{"formula": "reaction Hf(NH2)(Cp)* → Hf(NH2)* + (Cp)* on Hf/N-terminated HfN(100)", "xc": "rev-vdW-DF2", "remark": "the saddle has no imaginary mode on a rigid slab; close to its periodic image, so may depend on the cell's size; DFT didn't follow the whole path", "Hf–C distance in the transition state, breaking bond [Å]": 5.09, "transition-state net Bader charge of the adsorbate [e]": -0.68, "zero-point energy contribution to the forward activation barrier [eV]": -0.05}
{"formula": "reaction Hf(MeCp)2(CH3)* → Hf(MeCp)2* + CH3* on Si-terminated HfSi(210) (axes b < c < a)", "xc": "rev-vdW-DF2", "Hf–C distance in the transition state, breaking bond [Å]": 4.44, "magnitude of the imaginary vibrational wavenumber at the saddle point, slab kept rigid [cm⁻¹]": 64, "transition-state net Bader charge of the adsorbate [e]": -0.25, "zero-point energy contribution to the forward activation barrier [eV]": -0.02}